Calculated properties

formula; symmetry; case; functional; remark; result
ZnSiSb2; I-42d; (110) surface, 12.8 Å film; r²SCAN; -; γ_surf 0.63 J m⁻²
Cs2InCrBr6; Fm-3m; neutral Br vacancy, 30-atom cell; LDA; "not the ground state; doubtful"; computed widest band gap in the vicinity of the Fermi level 0.356 eV
cubic FrTlCl3 (110) surface; Fm-3m, no. 225; thickness t = 15.6 Å; PBEsol; -; computed min. direct gap 1.130 eV
monoclinic ordered Mg0.375Zn0.625O; Pm, no. 6; -; AM05; -; orientationally averaged effective hole mass (harmonic average) 0.738 mₑ
monoclinic NaFeS2O8; C2/m, no. 12; neutral interstitial H atom (H_i), 36-atom host supercell; r²SCAN; not the ground state; largest displacement of a host atom 0.373 Å
trigonal ordered TaPtSe2.5Te1.5; P3m1, no. 156; -; rVV10; -; average DOS within approximately ±0.4 eV of the Fermi level 0.466 states/eV per atom
SnPt4Se10; P-3m1; -; r2SCAN+D3(BJ); -; "lattice parameter along the a axis 3.745 Å; c lattice constant 27.19 Å"
monoclinic ScCu5Ga7; C2, no. 5; -; r²SCAN; -; "lattice parameter along the a axis 10.05 Å; cell length b 8.408 Å; c lattice constant 5.125 Å"
211 MAX phase Hf2AlC (11-20) surface; -; thickness t = 8.1 Å; MACE-MPA-0 (machine-learned potential); -; γ_surf 2.05 J m⁻²
tetragonal LaPd4In2 (101) surface; I4/mmm, no. 139; thickness t = 4.4 Å; r²SCAN; -; "average nearest-neighbor distance ⟨d_NN⟩ 2.741 Å; z_max − z_min of the slab's atomic positions 2.558 Å; minimum distance between any two atoms 2.691 Å"
triclinic Ba2GaAsO; P-1, no. 2; neutral Ga vacancy (V_Ga), 30-atom supercell, referenced to the pure elements; PET-OMat-S (machine-learned potential); -; formation enthalpy 0.81 eV
monoclinic ordered WGe0.5Si1.5; P2_1/m, no. 11; -; HSE06; -; average DOS within approximately ±0.4 eV of the Fermi level 0.082 states/eV per atom
tetragonal Mg4Sc5Al; P4/mmm, no. 123; Mg-site Cd (Cd_Mg) (14-fold site), on 1 of 16 sublattice sites; MS-B86bl; doubtful: it includes the strain energy of another functional's geometry; substitutional energy -0.65 eV
tetragonal ZrFe4P2; P4_2/mnm, no. 136; neutral Fe vacancy (V_Fe), 28-atom supercell, referenced to the pure elements; r²SCAN; -; formation enthalpy 1.07 eV
powellite (CaMoO4); -; Ca-site Er (Er_Ca), on 1 of 4 sublattice sites; r²SCAN; doubtful: it includes the strain energy of another functional's geometry; substitutional energy -1.01 eV
4Hb-TaS2; -; -; OFR2; -; average DOS within approximately ±0.4 eV of the Fermi level 0.540 states/eV per atom
WMoGe4; -; (110) film, about 9 Å thick, with Ta for the outermost Mo; optB88-vdW; -; workfunction 4.32 eV
tetragonal CrPd2Au; P4/mmm, no. 123; neutral antisite Au on the Pd sublattice (Au_Pd), 32-atom host supercell; r²SCAN; -; "average DOS within approximately ±0.4 eV of the Fermi level 0.810 states/eV per atom; spin polarization near E_F 61.64 %; cell spin magnetic moment 29.77 μB; largest atomic spin magnetic moment 3.659 μB"
CeIrIn5; P4/mmm; Mn substituting for Ir, 1 in 4; PET-OMat-S (machine-learned potential); -; substitutional energy 1.45 eV
orthorhombic Cd2SnO4; Pbam, no. 55; neutral interstitial Al atom (Al_i), 28-atom supercell, referenced to the pure elements; PBEsol; -; formation enthalpy 0.63 eV
Sc2Rh6B; Fm-3m; neutral Rh-on-Sc antisite, 36-atom cell, from the pure elements; AM05; doubtful: it includes the strain energy of another functional's geometry; formation enthalpy 3.54 eV
hexagonal Zr4GeC2S (11-20) surface; P-6m2, no. 187; thickness t = 6.7 Å; HSE06; -; average DOS within approximately ±0.2 eV of the Fermi level 0.428 states/eV per atom
monoclinic ScAgF4; P2_1/c, no. 14; -; PBEsol; -; "transverse elastic wave velocity in the polycrystal 1.903 km s⁻¹; Debye temperature (elastic) 259.3 K"
cubic V15Pt; Pm-3m, no. 221; neutral antisite Pt on the vanadium sublattice (Pt_V) (site 1 of 4), 32-atom host supercell; PBEsol; -; average DOS within approximately ±0.4 eV of the Fermi level 1.198 states/eV per atom